Computed values

| Compound | Symmetry | System | Theory | Remark | Result |
|---|---|---|---|---|---|
| (1 1 0)-oriented L10 CdPd surface | - | d_slab = 8.5 Å | r2SCAN | - | avg. NN distance rNN 2.792 Å; vertical distance between the film's topmost and bottommost nuclei 6.708 Å; shortest interatomic distance d_min 2.745 Å |
| AuAg7Ti4 | No. 107 | - | PBEsol | - | average volume per atom 16.6 Å^3/atom |
| (1 0 1)-oriented AlAgLa4 surface | No. 123 | d_slab = 10.9 Å | r²SCAN-L | doubtful: it includes the strain energy of another functional's geometry | surface formation energy 0.89 J/m² |
| Ca3C3Cl2 | No. 63 | - | HSE06 | - | calculated largest Eg near the Fermi energy 2.009 eV; calculated gap between the highest occupied and lowest unoccupied levels 2.009 eV |